{"compound": "HfCu2Al", "space_group": "P63/mmc", "system": "(10-10) surface, 10.8 Å film", "method": "GGA-PBEsol", "DOS within ~0.2 eV of EF [states/eV per atom]": 0.520}
{"compound": "monoclinic Co3PtPd2", "space_group": "C2/m", "system": "(100) face, 16.4 Å thick film", "method": "GGA-PBEsol", "magnetization M [μB/atom]": 1.09}
{"compound": "hexagonal HfAuAl", "space_group": "P6_3/mmc", "system": "neutral Au self-interstitial (Au_i), 36-atom supercell, elemental reference states", "method": "PET-OMat-S (machine-learned potential)", "remark": "doubtful: the cell's symmetry or starting geometry may have kept it from a lower structure", "defect formation enthalpy ΔHf [eV]": 3.11}
{"compound": "Mg2Si", "space_group": "Fm-3m", "method": "r²SCAN0", "calculated band gap [eV]": 1.28, "measured": "band gap = 0.77 eV (cubic)"}
{"compound": "Co3Ni2Ag", "space_group": "P-6m2", "system": "(11-20) surface, 6.4 Å film", "method": "HISS", "remark": "doubtful: the cells may be in different spin or electronic states, so their differences needn't come from the stated change", "work function φ [eV]": 4.08}
{"compound": "orthorhombic IrNi3Si2", "space_group": "Pmc2_1", "system": "neutral Si vacancy (V_Si) (next to 4 Ir and 5 Ni), 24-atom supercell, elemental reference states", "method": "r²SCAN+SOC", "remark": "doubtful: it includes the strain energy of another functional's geometry", "defect formation enthalpy ΔHf [eV]": 3.02}
{"compound": "BaAu4As2", "space_group": "C2/m", "method": "AM05", "DOS within ~0.2 eV of EF [states/eV per atom]": 0.272}
{"compound": "hexagonal Mg3PdAl3Ge2", "space_group": "P-62m", "system": "(10-10) face, 17.5 Å thick film", "method": "GGA-PBEsol", "calculated band gap [eV]": 0.00}